DFT results

Q: What does r²SCAN give for a neutral V_Sb center (site 3 of 3) in Ga₇As₄Sb₃ (space group Cm, #8) (28 atoms per supercell, pure elements as reference)?
A: The formation enthalpy is 3.08 eV.

Q: What does HSE06 give for a Ge_Sb center (site 2 of 3) in Al₄B₂As₃Sb₃ (space group Cm, #8) (substituted fraction x = 1/9)?
A: The calculated widest DOS gap near the Fermi level E_F is 0.458 eV and the calculated HOMO-LUMO energy gap ΔE_HL is 0.000 eV.

Task: estimate the rVV10 result for TaSn₃SSe₇ (space group Pm, #6).
Answer: formation energy per atom -0.43 eV/atom

Q: What does r²SCAN give for Y₂Zn₂Pb (space group P4/mbm, #127)?
A: The formation energy per atom is -0.52 eV/atom.

Task: estimate the TASK result for MgCd₂SSe₂ (space group Cmc2₁, #36).
Answer: calculated energy band gap 3.10 eV

Q: What does HISS give for Pb₃Sn₃S₂Se₄ (space group P3̄m1, #164) (remark: doubtful: the gap is so narrow that the bands may be inverted)?
A: The harmonic average of the effective mass of holes over crystal directions is 0.104 m_0.

Task: estimate the r²SCAN result for a F_O center (next to 2 Ir and 1 Ru) in RuIrO₄ (space group Cmmm, #65) (substituted fraction x = 1/16).
Answer: a-axis length 6.394 Å, lattice parameter b 6.337 Å, length of lattice vector c 3.145 Å, average distance from the impurity site to the 3 nearest atoms 2.081 Å and per-atom volume change ΔV/V_0 1.131 %

Q: What does r²SCAN give for IrCo₄ (101) (space group I4/mmm, #139) (7.6 Å thin film)?
A: The density of states N(E) averaged over approximately E_F ± 0.2 eV is 1.028 states/eV per atom, the spin polarization near E_F is -53.44 % and the largest atomic spin magnetic moment is 1.994 μB.

Q: What does SG4 give for Zr₄TiZn (110) (space group P4/mmm, #123) (6.5 Å thin film) (remark: doubtful: it includes the strain energy of another functional's geometry)?
A: The surface energy per unit area is 1.71 J m⁻².

Q: What does HSE06 give for alpha-Sr2VO4 (space group I4/mmm)?
A: The largest atomic spin magnetic moment is 0.944 μB.

Task: estimate the HISS result for the (100) surface of Cs2PbCl2Br2 (space group I4/mmm) (8.4 Å film).
Answer: calculated energy band gap 3.93 eV

Task: estimate the PBEsol result for Mg₂CdHgSe₄ (010) (space group Cm, #8) (6.4 Å thin film).
Answer: VBM depth below vacuum 5.77 eV

Task: estimate the r2SCAN+rVV10 result for Pt substituting for In in rock-salt InP (space group Fm-3m) (1 in 16) (remark: doubtful: it includes the strain energy of another functional's geometry).
Answer: energy of substitution -0.67 eV

Q: What does r²SCAN give for Ta2Ni3PdAu2 (space group C222)?
A: The formation energy per atom is -0.17 eV/atom.

Q: What does PBEsol give for PbAl₂SnO₆ (space group Amm2, #38)?
A: The formation energy per atom is -2.15 eV/atom.

Task: estimate the HSE06 result for the (100) surface of Au5Zn2 (space group C2/c) (12.7 Å film) (remark: doubtful: it includes the strain energy of another functional's geometry).
Answer: surface energy per unit area 1.19 J m⁻²